Relaxed structures from a DFT study of one HF molecule in amorphous SiO2 of ordinary density, built by bond switching

They can include metastable forms, forms that only their symmetry keeps from distorting, and reference structures, such as a clean host or a free molecule. Many lattices were held, and may come from another functional. Learned potentials proposed many of the starting structures, and made any amorphous part.

A cell of the film with one added HF (1 F, 1 H, 72 O and 36 Si atoms), relaxed in r2SCAN+rVV10:
110
Lattice="11.4902 0.0023 0.0494 0.0017 11.7105 0.0344 0.0495 0.0341 11.5699" pbc="T T T"
O 4.986 4.147 0.25
O 2.604 5.81 0.212
Si 6.084 7.611 0.242
O 0.817 7.689 0.22
Si 1.283 2.086 0.358
Si 4.375 2.645 0.397
O 2.785 2.621 0.654
O 1.226 0.513 0.842
O 5.121 6.665 1.127
O 0.245 3.031 1.166
Si 8.169 4.191 1.158
Si 1.595 6.623 1.194
O 7.108 8.386 1.185
Si 6.855 1.497 1.452
Si 5.364 5.125 1.5
O 5.287 1.978 1.596
O 7.971 2.654 1.578
O 9.644 4.689 1.566
O 6.951 5.007 1.866
O 0.613 5.548 1.912
Si 11.12 4.269 2.087
O 9.296 9.277 2.098
O 2.453 7.473 2.297
Si 1.264 11.536 2.357
O 2.197 10.202 2.473
Si 7.847 8.713 2.556
O 7.199 0.513 2.659
O 4.38 4.676 2.675
O 11.222 11.08 2.682
O 0.227 8.494 2.79
Si 10.581 9.615 2.986
Si 1.801 8.729 3.09
O 1.782 1.006 3.277
O 7.929 7.408 3.508
O 7.08 9.803 3.458
O 10.929 3.815 3.637
Si 7.206 11.308 4.014
Si 4.24 4.203 4.199
O 3.464 2.795 4.273
O 10.158 9.583 4.537
Si 2.504 1.558 4.611
O 8.405 3.763 4.569
O 2.041 8.747 4.682
O 5.73 4.042 4.791
Si 9.98 3.608 4.941
O 3.355 5.353 4.892
O 5.899 11.602 4.908
O 8.551 11.552 4.906
O 9.879 6.859 5.086
Si 8.279 7.151 5.061
O 3.336 0.345 5.251
Si 7.164 4.319 5.468
Si 9.867 10.804 5.536
O 1.352 2.031 5.639
O 10.186 2.174 5.62
O 7.41 5.909 5.632
O 4.251 9.602 5.648
O 0.933 6.231 5.685
O 11.236 11.643 5.735
Si 4.599 11.189 5.756
O 7.901 8.398 6.02
O 10.424 4.6 6.143
Si 2.461 5.893 6.113
Si 10.868 6.148 6.149
Si 2.885 8.821 6.067
Si 11.455 1.433 6.267
O 3.129 7.301 6.589
O 7.17 3.57 6.904
O 9.61 10.165 6.989
O 2.458 4.72 7.221
Si 8.316 9.266 7.324
O 2.127 9.631 7.26
O 4.843 11.468 7.333
O 10.613 6.808 7.598
O 7.182 10.351 7.631
O 4.677 3.334 7.705
O 11.489 1.526 7.887
Si 6.222 3.36 8.194
Si 3.184 3.67 8.219
O 2.45 2.246 8.314
Si 5.746 10.538 8.3
O 5.159 9.033 8.484
O 8.635 8.316 8.576
Si 9.567 7.018 8.816
Si 1.805 9.934 8.833
Si 1.222 1.379 8.903
O 6.689 2.005 8.968
O 8.618 5.733 8.953
O 1.584 11.517 9.042
O 6.31 4.627 9.192
O 0.572 9.021 9.354
O 1.415 6.498 9.566
O 3.139 4.419 9.658
O 3.973 6.943 9.685
O 5.832 11.303 9.709
Si 4.317 8.524 9.769
O 3.016 9.472 9.816
Si 7.46 5.381 10.02
Si 6.098 1.094 10.18
Si 2.813 5.914 10.166
O 10.403 7.192 10.182
Si 0.453 7.654 10.221
O 0.899 2.015 10.368
O 4.702 1.819 10.62
O 6.914 6.733 10.719
O 8.07 4.382 11.128
O 5.206 8.748 11.094
F 10.882 10.85 11.256
O 7.032 0.96 11.501
H 0.075 11.388 11.576

A cell of the film with one added HF (1 F, 1 H, 72 O and 36 Si atoms), relaxed in r2SCAN+rVV10:
110
Lattice="11.6134 0.1651 0.2211 0.1657 11.8812 -0.0289 0.2211 -0.0281 11.6669" pbc="T T T"
Si 5.799 10.812 0.417
O 10.48 6.215 0.634
Si 11.586 2.871 1.028
Si 1.098 9.676 0.958
Si 9.51 5.034 1.108
O 11.65 8.622 1.051
O 7.214 11.16 1.107
O 4.477 2.304 1.211
O 11.229 1.319 1.261
O 6.43 4.321 1.525
O 2.477 9.076 1.49
O 1.357 3.072 1.561
O 4.803 10.278 1.557
O 10.42 3.812 1.651
O 0.592 10.751 2.047
O 9.676 11.365 1.955
O 8.552 5.64 2.275
Si 8.14 11.665 2.313
Si 10.912 0.18 2.356
Si 3.764 9.373 2.394
O 7.809 1.389 2.542
O 4.334 7.884 2.691
Si 4.25 2.124 2.795
Si 7.169 4.977 2.817
O 3.406 0.761 3.028
Si 1.761 3.563 3.055
O 1.504 5.145 3.174
O 3.346 3.361 3.298
O 6.156 6.019 3.49
O 6.594 8.591 3.523
O 5.59 2.061 3.687
O 11.521 7.349 3.734
Si 5.481 7.46 3.744
O 7.758 10.898 3.699
O 10.896 0.834 3.832
Si 7.198 2.195 3.815
O 7.561 3.77 3.819
O 9.15 8.65 3.829
O 3.401 10.179 3.779
O 0.922 2.69 4.141
Si 1.046 6.26 4.233
Si 7.768 9.383 4.262
Si 3.231 11.718 4.289
Si 10.184 7.7 4.589
Si 0.355 1.26 4.674
O 1.564 0.186 4.833
O 2.252 7.197 4.753
O 7.858 1.527 5.115
O 9.542 6.265 5.09
O 4.845 7.511 5.226
O 4.086 0.242 5.503
O 0.376 5.475 5.495
O 7.484 9.283 5.85
Si 3.395 7.299 5.9
O 10.681 8.484 5.924
Si 10.449 5.518 6.242
O 11.192 1.641 6.293
O 10.055 4.009 6.536
O 3.399 5.856 6.646
Si 7.695 1.134 6.676
Si 4.854 0.364 6.918
O 3.128 8.543 6.926
O 6.115 1.406 6.968
O 8.146 11.46 6.991
Si 7.138 10.195 7.146
O 5.614 10.766 7.163
Si 10.275 2.576 7.252
Si 10.851 7.975 7.449
O 8.787 1.99 7.495
O 10.325 6.438 7.577
O 0.791 7.832 7.635
O 4.111 3.576 7.872
Si 3.86 5.164 8.02
O 3.846 0.917 8.054
Si 2.057 8.685 8.144
O 9.986 8.973 8.357
O 5.212 5.916 8.531
O 7.258 9.328 8.484
O 1.582 10.183 8.557
O 11.019 2.723 8.675
Si 3.584 2.338 8.787
O 2.004 2.566 8.924
O 2.724 5.412 9.168
Si 0.568 2.135 9.489
O 2.679 8.037 9.486
O 0.62 0.546 9.717
F 7.823 0.445 9.869
Si 0.832 10.843 9.854
Si 7.227 8.876 10.023
Si 10.155 9.12 9.956
Si 5.652 6.202 10.068
O 6.78 7.333 10.113
O 4.31 2.368 10.241
O 10.911 10.509 10.248
Si 2.803 6.619 10.259
H 7.629 1.218 10.383
O 11.094 7.866 10.385
O 6.307 4.859 10.646
O 8.711 9.046 10.655
O 0.305 2.911 10.884
O 4.297 6.568 10.914
O 6.185 9.694 10.923
O 1.595 10.391 11.209
O 6.777 2.439 11.302
O 1.578 6.474 11.3
O 5.274 0.223 11.386
Si 5.238 1.82 11.438
O 8.742 4.372 11.62
Si 7.16 3.997 11.681
Si 11.724 7.296 11.761

A cell of the film with one added HF (1 F, 1 H, 72 O and 36 Si atoms), relaxed in r2SCAN+rVV10:
110
Lattice="11.6134 0.1651 0.2211 0.1657 11.8812 -0.0289 0.2211 -0.0281 11.6669" pbc="T T T"
Si 5.841 10.799 0.423
O 10.51 6.214 0.711
Si 1.114 9.692 0.948
Si 11.557 2.866 1.03
O 11.671 8.635 1.04
Si 9.508 5.044 1.144
O 7.257 11.113 1.121
O 4.502 2.234 1.171
O 11.28 1.307 1.286
O 2.508 9.093 1.447
O 1.333 3.112 1.538
O 6.409 4.366 1.533
O 4.804 10.339 1.558
O 10.376 3.784 1.666
O 9.71 11.345 1.983
O 0.624 10.742 2.067
O 8.55 5.646 2.315
Si 8.175 11.658 2.317
Si 10.941 0.172 2.37
Si 3.775 9.398 2.376
O 7.822 1.382 2.536
O 4.355 7.912 2.672
Si 4.25 2.104 2.755
Si 7.156 4.991 2.838
O 3.376 0.766 3.013
Si 1.77 3.57 3.03
O 3.362 3.366 3.227
O 1.523 5.151 3.179
O 6.155 6.04 3.519
O 6.593 8.616 3.546
O 5.585 2.032 3.656
O 11.512 7.344 3.728
O 7.777 10.914 3.714
O 10.908 0.829 3.845
Si 7.19 2.184 3.801
O 7.531 3.763 3.82
Si 5.478 7.484 3.751
O 9.151 8.658 3.834
O 3.395 10.184 3.767
O 0.952 2.685 4.127
Si 1.04 6.26 4.23
Si 7.777 9.4 4.275
Si 3.225 11.723 4.279
Si 10.181 7.699 4.587
Si 0.368 1.267 4.676
O 2.232 7.213 4.753
O 1.57 0.186 4.851
O 7.845 1.527 5.114
O 9.528 6.269 5.084
O 4.822 7.537 5.224
O 4.1 0.25 5.476
O 0.364 5.467 5.484
Si 3.375 7.31 5.898
O 10.68 8.472 5.929
O 7.505 9.301 5.867
Si 10.435 5.51 6.226
O 11.197 1.655 6.29
O 10.025 4.002 6.502
O 3.381 5.859 6.63
Si 7.687 1.15 6.676
Si 4.844 0.372 6.9
O 3.11 8.545 6.934
O 6.105 1.416 6.974
O 8.131 11.483 7.041
O 5.605 10.773 7.149
Si 10.274 2.587 7.246
Si 7.13 10.208 7.156
O 8.789 1.989 7.503
Si 10.842 7.954 7.451
O 10.319 6.416 7.571
O 0.777 7.823 7.649
O 4.059 3.569 7.854
O 3.821 0.913 8.027
Si 3.829 5.159 8.004
Si 2.037 8.69 8.151
O 9.963 8.932 8.369
O 5.193 5.892 8.51
O 7.242 9.368 8.511
O 11.04 2.773 8.648
O 1.559 10.189 8.554
Si 3.581 2.325 8.789
O 2.011 2.538 9.009
O 2.701 5.427 9.155
Si 0.536 2.138 9.501
O 2.656 8.051 9.498
O 0.546 0.543 9.686
Si 0.801 10.848 9.849
Si 5.635 6.193 10.042
Si 7.223 8.848 10.029
Si 10.15 9.074 9.967
O 6.778 7.308 10.061
O 4.392 2.344 10.198
Si 2.791 6.625 10.254
O 10.901 10.461 10.253
O 11.073 7.814 10.405
O 6.281 4.859 10.642
O 8.703 9.013 10.665
O 0.255 2.913 10.889
O 4.291 6.578 10.893
O 6.189 9.636 10.966
F 9.134 1.199 11.081
H 8.277 1.605 11.12
O 1.583 10.431 11.206
O 5.425 0.209 11.31
O 6.833 2.477 11.325
O 1.584 6.464 11.312
Si 5.317 1.805 11.401
O 8.729 4.452 11.633
Si 7.158 4.048 11.695
Si 11.733 7.287 11.786

A cell of the film with one added HF (1 F, 1 H, 72 O and 36 Si atoms), relaxed in r2SCAN+rVV10:
110
Lattice="11.6134 0.1651 0.2211 0.1657 11.8812 -0.0289 0.2211 -0.0281 11.6669" pbc="T T T"
Si 5.835 10.785 0.425
O 10.486 6.228 0.688
Si 1.118 9.692 0.946
Si 11.557 2.862 1.028
Si 9.5 5.045 1.135
O 11.674 8.634 1.054
O 7.258 11.117 1.105
O 4.496 2.193 1.183
O 11.195 1.31 1.253
O 2.513 9.1 1.45
O 6.427 4.31 1.539
O 1.335 3.048 1.557
O 4.822 10.318 1.579
O 10.404 3.81 1.661
O 0.626 10.766 2.042
O 9.696 11.327 1.987
O 8.54 5.636 2.308
Si 8.158 11.64 2.325
Si 10.922 0.173 2.361
Si 3.78 9.383 2.389
O 7.825 1.363 2.552
O 4.353 7.896 2.682
Si 4.253 2.082 2.766
Si 7.156 4.962 2.839
O 3.371 0.749 3.033
Si 1.773 3.539 3.042
O 3.366 3.347 3.234
O 1.509 5.119 3.172
O 6.129 6 3.498
O 6.607 8.567 3.551
O 5.587 2.014 3.671
O 11.526 7.335 3.72
O 7.751 10.885 3.709
O 10.909 0.835 3.831
Si 7.193 2.17 3.814
O 7.545 3.745 3.828
Si 5.48 7.449 3.754
O 9.165 8.659 3.831
O 3.392 10.165 3.779
O 0.963 2.664 4.152
Si 1.033 6.23 4.227
Si 7.778 9.372 4.277
Si 3.217 11.702 4.292
Si 10.191 7.687 4.577
Si 0.365 1.247 4.684
O 2.236 7.168 4.756
O 1.554 0.153 4.858
O 7.846 1.505 5.125
O 9.539 6.257 5.056
O 4.823 7.514 5.227
O 4.085 0.231 5.492
O 0.352 5.445 5.481
Si 3.377 7.289 5.897
O 10.69 8.458 5.922
O 7.508 9.292 5.868
Si 10.413 5.496 6.216
O 11.186 1.629 6.294
O 10.024 3.982 6.494
Si 7.683 1.136 6.687
O 3.402 5.847 6.653
F 7.239 6.001 6.783
Si 4.841 0.352 6.909
O 3.106 8.529 6.927
O 6.1 1.398 6.98
O 8.128 11.47 7.059
Si 10.267 2.574 7.243
Si 7.129 10.191 7.158
O 5.603 10.752 7.153
H 6.523 5.992 7.403
Si 10.84 7.934 7.442
O 8.786 1.972 7.515
O 10.317 6.401 7.564
O 0.776 7.799 7.649
O 4.088 3.554 7.875
O 3.82 0.895 8.038
Si 3.837 5.137 8.02
Si 2.032 8.672 8.143
O 9.972 8.925 8.36
O 5.222 5.875 8.525
O 7.239 9.352 8.515
O 1.551 10.171 8.543
O 11.032 2.754 8.652
Si 3.587 2.306 8.8
O 2.013 2.544 8.976
O 2.73 5.41 9.181
Si 0.55 2.136 9.488
O 2.663 8.037 9.489
O 0.561 0.539 9.684
Si 0.803 10.84 9.837
Si 7.229 8.838 10.033
Si 10.156 9.079 9.955
Si 5.651 6.178 10.084
O 6.791 7.293 10.061
O 4.36 2.32 10.222
O 10.887 10.484 10.235
Si 2.795 6.624 10.265
O 11.1 7.841 10.403
O 6.292 4.846 10.669
O 8.713 9.01 10.66
O 0.271 2.902 10.884
O 4.297 6.579 10.902
O 6.193 9.609 10.979
O 1.579 10.41 11.19
O 5.388 0.177 11.308
O 6.81 2.443 11.315
O 1.584 6.465 11.317
Si 5.318 1.779 11.408
O 8.736 4.414 11.633
Si 7.166 3.982 11.697
Si 11.731 7.293 11.789

A cell of the film with one added HF (1 F, 1 H, 72 O and 36 Si atoms), relaxed in r2SCAN+rVV10:
110
Lattice="11.6134 0.1651 0.2211 0.1657 11.8812 -0.0289 0.2211 -0.0281 11.6669" pbc="T T T"
Si 5.83 10.801 0.44
O 10.499 6.242 0.63
Si 1.111 9.703 0.949
Si 11.555 2.873 1.025
Si 9.509 5.071 1.095
O 11.66 8.65 1.062
O 7.246 11.113 1.142
O 11.161 1.327 1.244
O 4.501 2.235 1.202
O 6.421 4.384 1.492
O 2.494 9.104 1.469
O 1.33 3.033 1.571
O 10.411 3.841 1.639
O 4.802 10.318 1.573
O 0.621 10.793 2.03
O 9.686 11.332 2.006
O 8.556 5.689 2.259
Si 10.91 0.191 2.358
Si 3.769 9.387 2.394
Si 8.149 11.648 2.353
O 7.81 1.367 2.566
O 4.336 7.896 2.682
Si 4.258 2.118 2.785
Si 7.178 5.001 2.791
O 3.398 0.769 3.048
Si 1.76 3.547 3.049
O 1.483 5.127 3.16
O 3.352 3.368 3.252
O 6.168 6.032 3.486
O 6.563 8.614 3.566
O 5.591 2.078 3.69
O 7.61 3.77 3.74
O 11.493 7.327 3.723
Si 5.469 7.455 3.748
O 7.758 10.901 3.747
O 10.91 0.853 3.829
Si 7.2 2.217 3.813
O 9.126 8.639 3.84
O 3.392 10.178 3.783
O 0.953 2.684 4.169
Si 1.018 6.236 4.221
Si 7.756 9.381 4.293
Si 3.222 11.716 4.296
Si 10.162 7.681 4.586
Si 0.361 1.26 4.687
O 2.223 7.171 4.745
O 1.558 0.174 4.855
O 7.844 1.556 5.132
O 9.512 6.254 5.09
O 4.815 7.478 5.221
O 4.084 0.234 5.508
O 0.344 5.451 5.482
Si 3.365 7.275 5.891
O 10.673 8.462 5.92
O 7.494 9.281 5.887
F 6.203 4.047 6.176
Si 10.418 5.5 6.234
O 11.178 1.633 6.298
O 10.024 3.991 6.527
Si 7.679 1.158 6.682
H 5.639 3.551 6.748
O 3.352 5.841 6.662
Si 4.834 0.351 6.927
O 3.108 8.531 6.906
O 6.091 1.405 6.998
O 8.117 11.484 7.027
Si 7.128 10.201 7.167
O 5.599 10.758 7.177
Si 10.265 2.572 7.258
Si 10.842 7.951 7.443
O 8.783 1.973 7.531
O 10.312 6.417 7.574
O 0.781 7.811 7.634
O 4.147 3.578 7.89
Si 3.855 5.18 8.033
O 3.821 0.92 8.05
Si 2.046 8.672 8.131
O 9.98 8.95 8.355
O 5.199 5.952 8.517
O 7.261 9.378 8.528
O 1.574 10.173 8.537
O 11.035 2.738 8.664
Si 3.596 2.333 8.813
O 2.022 2.598 8.943
O 2.74 5.399 9.204
Si 0.578 2.15 9.484
O 2.683 8.03 9.468
O 0.641 0.556 9.684
Si 0.834 10.853 9.828
Si 10.174 9.121 9.949
Si 7.249 8.862 10.048
Si 5.666 6.211 10.052
O 6.818 7.319 10.088
O 4.347 2.334 10.243
O 10.903 10.533 10.21
Si 2.822 6.631 10.271
O 11.137 7.894 10.388
O 6.308 4.857 10.602
O 8.737 9.048 10.665
O 0.302 2.91 10.883
O 4.323 6.6 10.911
O 6.207 9.644 10.979
O 1.589 10.401 11.186
O 5.387 0.204 11.34
O 6.806 2.469 11.315
O 1.606 6.502 11.322
Si 5.317 1.806 11.429
O 8.745 4.427 11.601
Si 7.167 4.018 11.659
Si 11.748 7.321 11.774

A cell of the film with one added HF (1 F, 1 H, 72 O and 36 Si atoms), relaxed in r2SCAN+rVV10:
110
Lattice="11.6134 0.1651 0.2211 0.1657 11.8812 -0.0289 0.2211 -0.0281 11.6669" pbc="T T T"
Si 5.748 10.837 0.445
O 10.452 6.223 0.59
Si 11.637 2.907 0.998
Si 1.068 9.659 0.971
Si 9.509 5.033 1.099
O 11.608 8.62 1.053
O 7.149 11.178 1.16
O 11.321 1.353 1.271
O 4.481 2.298 1.294
O 1.418 3.17 1.474
O 2.425 9.047 1.543
O 4.724 10.29 1.549
O 10.449 3.822 1.611
O 6.427 4.368 1.567
O 9.64 11.46 1.828
O 0.537 10.745 2.029
Si 10.887 0.203 2.315
O 8.592 5.63 2.302
Si 8.128 11.718 2.306
Si 3.72 9.378 2.425
O 7.761 1.433 2.563
O 4.333 7.905 2.715
Si 7.191 5.011 2.848
Si 4.228 2.129 2.869
Si 1.725 3.575 3.022
O 3.409 0.75 3.075
O 1.476 5.153 3.185
O 3.287 3.342 3.359
O 6.222 6.1 3.51
O 6.558 8.697 3.554
O 7.842 10.942 3.71
O 10.798 0.779 3.815
O 5.563 2.09 3.776
O 11.524 7.366 3.757
Si 5.495 7.513 3.764
O 9.13 8.639 3.816
O 3.353 10.184 3.809
Si 7.174 2.229 3.853
O 0.757 2.662 3.947
O 7.542 3.802 3.864
Si 1.039 6.261 4.255
Si 7.786 9.429 4.267
Si 3.165 11.724 4.323
Si 0.266 1.269 4.618
Si 10.174 7.709 4.59
O 1.484 0.206 4.799
O 2.264 7.172 4.777
O 7.864 1.549 5.138
O 9.527 6.282 5.103
O 4.859 7.524 5.246
O 0.355 5.496 5.521
O 3.978 0.237 5.578
Si 3.412 7.286 5.916
O 10.65 8.517 5.92
O 7.524 9.341 5.862
O 11.074 1.652 6.222
F 1.929 2.947 6.28
Si 10.43 5.546 6.264
O 10.023 4.045 6.586
Si 7.667 1.168 6.694
O 3.444 5.851 6.678
Si 4.821 0.376 6.941
O 6.079 1.424 6.945
O 3.134 8.537 6.932
O 8.118 11.507 7.084
Si 10.237 2.586 7.24
H 1.853 2.889 7.229
Si 7.128 10.218 7.164
O 5.602 10.779 7.16
Si 10.832 8.016 7.444
O 8.745 2.025 7.539
O 10.302 6.483 7.59
O 0.774 7.87 7.621
O 4.205 3.602 7.983
O 3.888 0.933 8.143
Si 3.911 5.192 8.065
Si 2.056 8.693 8.137
O 9.976 9.026 8.352
O 7.233 9.344 8.5
O 11.05 2.67 8.636
O 5.234 5.991 8.574
O 1.608 10.2 8.552
O 2.013 2.601 8.836
Si 3.632 2.361 8.858
O 2.754 5.42 9.198
Si 0.59 2.13 9.471
O 2.661 8.044 9.484
O 0.721 0.556 9.741
Si 10.161 9.172 9.949
Si 0.873 10.847 9.86
Si 7.226 8.914 10.049
Si 5.655 6.257 10.121
O 6.801 7.372 10.182
O 10.932 10.56 10.227
Si 2.8 6.641 10.276
O 4.219 2.389 10.357
O 11.085 7.908 10.372
O 6.283 4.908 10.697
O 8.716 9.136 10.653
O 0.336 2.926 10.845
O 4.288 6.632 10.947
O 6.18 9.742 10.934
O 1.606 10.355 11.215
O 6.727 2.487 11.341
O 1.558 6.491 11.294
O 5.258 0.249 11.396
Si 5.231 1.849 11.505
O 8.718 4.381 11.636
Si 7.132 4.017 11.717
Si 11.7 7.308 11.745

A cell of the film with one added HF (1 F, 1 H, 72 O and 36 Si atoms), relaxed in r2SCAN+rVV10:
110
Lattice="11.6134 0.1651 0.2211 0.1657 11.8812 -0.0289 0.2211 -0.0281 11.6669" pbc="T T T"
Si 5.786 10.784 0.395
O 10.483 6.192 0.519
Si 1.085 9.613 0.944
Si 11.614 2.851 0.996
Si 9.528 5.014 1.037
O 11.611 8.583 1.048
O 7.187 11.104 1.125
O 11.236 1.304 1.225
O 4.463 2.246 1.184
O 6.438 4.335 1.502
O 2.442 8.988 1.504
O 4.742 10.246 1.487
O 1.373 3.038 1.557
O 10.448 3.807 1.591
O 9.681 11.343 1.878
O 0.597 10.73 1.996
O 8.597 5.618 2.231
Si 10.913 0.156 2.303
Si 8.155 11.64 2.283
Si 3.748 9.325 2.365
O 7.821 1.364 2.502
O 4.349 7.846 2.653
Si 4.246 2.08 2.767
Si 7.208 4.973 2.781
O 3.392 0.724 3.006
Si 1.764 3.516 3.055
O 1.49 5.09 3.199
O 3.351 3.319 3.29
O 6.236 6.047 3.468
O 6.549 8.653 3.51
O 5.596 2.02 3.648
O 11.514 7.295 3.724
Si 5.5 7.456 3.713
O 3.394 10.137 3.748
O 7.836 10.884 3.69
O 10.881 0.793 3.786
Si 7.203 2.176 3.766
O 7.567 3.75 3.778
O 9.109 8.551 3.783
O 0.921 2.637 4.131
Si 1.037 6.22 4.242
Si 7.781 9.365 4.235
Si 3.205 11.675 4.258
Si 0.329 1.212 4.644
Si 10.166 7.638 4.563
O 2.263 7.155 4.721
O 1.535 0.13 4.802
O 7.864 1.507 5.069
O 9.554 6.2 5.09
O 4.857 7.47 5.194
O 4.055 0.201 5.474
O 0.383 5.483 5.542
O 7.512 9.276 5.829
Si 3.403 7.282 5.862
O 10.647 8.49 5.865
O 11.139 1.604 6.244
Si 10.454 5.513 6.292
Si 7.678 1.131 6.626
O 10.105 4.005 6.643
O 3.41 5.86 6.656
Si 4.838 0.343 6.874
O 6.093 1.391 6.899
O 3.129 8.551 6.853
O 8.128 11.466 7.002
Si 7.136 10.183 7.116
O 5.61 10.748 7.128
Si 10.267 2.522 7.264
Si 10.833 8.017 7.399
O 8.748 1.988 7.466
O 10.244 6.514 7.554
O 0.784 7.845 7.563
O 4.169 3.581 7.877
O 3.845 0.913 8.014
Si 3.929 5.168 8.006
Si 2.058 8.686 8.07
O 10.023 9.063 8.308
O 5.251 5.954 8.518
O 7.26 9.323 8.458
O 1.601 10.178 8.512
O 10.993 2.48 8.694
Si 3.595 2.331 8.758
O 2.012 2.604 8.833
F 0.321 4.886 8.874
H 1.269 4.993 8.944
O 2.791 5.407 9.186
O 2.715 8.029 9.392
Si 0.62 2.104 9.471
O 0.834 0.534 9.781
Si 0.904 10.832 9.841
Si 10.198 9.191 9.908
Si 7.267 8.875 9.999
Si 5.7 6.226 10.058
O 6.863 7.323 10.103
O 4.287 2.327 10.224
Si 2.852 6.672 10.245
O 10.947 10.587 10.206
O 11.135 7.937 10.333
O 6.298 4.867 10.635
O 8.75 9.116 10.606
O 0.376 2.885 10.861
O 4.344 6.64 10.889
O 6.209 9.67 10.899
O 1.629 10.267 11.174
O 5.32 0.197 11.33
O 6.755 2.449 11.284
O 1.606 6.521 11.252
Si 5.259 1.8 11.406
O 8.737 4.354 11.577
Si 7.154 3.979 11.655
Si 11.722 7.297 11.698

A cell of the film with one added HF (1 F, 1 H, 72 O and 36 Si atoms), relaxed in r2SCAN+rVV10:
110
Lattice="12.2998 -0.1893 0.2126 -0.1886 11.4573 0.0332 0.2144 0.0324 11.7593" pbc="T T T"
H 0.932 1.322 0.16
Si 1.792 5.126 0.375
O 5.413 11.363 0.366
O 2.437 6.6 0.572
O 6.705 9.037 0.624
O 8.174 -0.086 0.682
Si 9.784 -0.099 0.733
F 0.893 2.03 0.8
O 10.049 9.836 0.975
O 0.333 5.018 1.107
Si 6.111 7.585 1.07
Si 10.544 8.319 1.144
Si 6.618 10.597 1.094
O 2.842 4.124 1.152
O 4.603 7.776 1.603
Si 1.14 9.264 1.576
O 10.346 0.779 1.927
Si 3.152 7.162 1.921
O 11.991 8.36 1.868
O 9.55 7.522 2.12
O 1.189 10.792 2.131
O 7.002 7.001 2.285
O 2.215 8.388 2.413
O 6.276 10.658 2.668
O 11.263 3.036 2.833
Si 2.887 4.34 2.774
Si 12.265 4.283 2.81
O 3.268 5.924 2.985
Si 8.287 7.519 3.125
Si 10.941 1.506 3.215
O 1.373 4.054 3.293
Si 1.265 0.041 3.566
O 3.798 3.322 3.632
O 11.629 5.464 3.717
O 8.019 9.012 3.716
O 12.213 0.725 3.826
O 2.501 1.017 3.949
Si 6.86 10.093 4.063
O 9.774 1.476 4.308
O 8.556 6.536 4.362
O 1.019 10.25 4.625
Si 3.226 2.248 4.727
O 0.625 7.604 4.673
O 7.506 11.341 4.848
O 5.652 9.36 4.869
O 3.029 8.506 5.131
Si 8.523 1.199 5.25
Si 12.05 6.092 5.15
O 7.601 2.549 5.271
Si 1.434 8.848 5.297
O 4.494 1.687 5.589
O 2.202 3.001 5.737
O 0.614 5.207 5.793
Si 4.33 9.213 5.791
Si 9.103 6.297 5.861
O 10.702 6.514 5.945
O 8.812 4.747 6.226
O 3.779 10.675 6.176
Si 7.599 3.698 6.417
O 6.234 4.537 6.54
Si 1.133 3.889 6.558
Si 4.626 0.55 6.739
O 9.112 0.989 6.75
O 0.988 8.99 6.846
O 8.352 7.326 6.872
O 6.159 0.211 7.206
O 12.149 2.759 7.161
O 4.717 8.43 7.157
O 4.3 5.866 7.493
O 7.728 2.94 7.851
Si 5.365 4.733 7.891
O 7.656 9.655 7.95
O 3.743 0.961 8.03
O 1.811 4.346 7.965
Si 4.052 7.318 8.137
Si 8.738 1.719 8.155
Si 8.294 8.183 8.244
O 4.648 3.36 8.252
O 2.475 7.44 8.316
Si 1.287 8.509 8.345
Si 6.804 10.94 8.455
Si 11.623 2.242 8.604
O 11.975 0.671 8.809
O 10.039 2.392 8.809
O 9.768 8.168 8.888
O 8.026 0.579 9.055
Si 4.031 2.154 9.089
O 6.174 5.223 9.223
O 12.31 7.592 9.237
O 1.785 9.804 9.177
O 7.39 7.507 9.375
Si 1.6 3.795 9.472
O 4.774 7.41 9.587
O 5.742 10.57 9.625
O 2.637 2.581 9.77
O 12.376 3.065 9.785
Si 11.002 8.272 9.904
Si 6.17 6.667 9.97
O 11.326 9.836 9.998
Si 11.847 -0.094 10.219
O 5.107 1.608 10.169
O 1.874 4.936 10.558
Si 1.963 10.448 10.633
Si 5.133 0.059 10.654
O 0.999 0.157 10.784
O 3.411 11.072 10.808
O 10.669 0.523 11.134
O 10.766 7.694 11.406
O 6.334 6.595 11.572
O 1.735 9.335 11.765
